W3Ta2S5Se5 [Cm], neutral W interstitial, 30-atom cell, from the pure elements by PET-OMAD-S (machine-learned potential) (remark: doubtful: it includes the strain energy of another functional's geometry) -> formation energy 1.31 eV
Mo2W2ReS9Te [Cm] by mBEEF (remark: doubtful: it includes the strain energy of another functional's geometry) -> formation energy -0.59 eV/atom
YSeO3F [P21/c], (001) surface, 7.0 Å film by SevenNet-0+D3(BJ) (machine-learned potential) -> surface energy 0.61 J/m2
Mg4AgAu5InHg [P2/m] by r2SCAN -> density of states within about 0.4 eV of the Fermi level 0.243 states/eV per atom, energy of mixing from Mg4Ag6InHg and Mg4Au6InHg in the P2/m structure -17.27 meV/atom
Sn6AuNi3 [R-3m], (11-20) surface, 8.5 Å film by v2-sregTM -> work function 4.55 eV
Pb4Se3Te [I4/mmm], neutral Pb-on-Se antisite (site 2 of 2), 40-atom cell, from the pure elements by vdW-DF-cx (remark: doubtful: it includes the strain energy of another functional's geometry) -> formation energy 2.72 eV
cadmium germanium nitride [I-42d] by PBEsol -> calculated smallest direct gap 0.822 eV
Zn2Hg5Se7 [P1] by B3LYP -> calculated widest gap near the Fermi level 0.671 eV, calculated gap between filled and empty levels 0.671 eV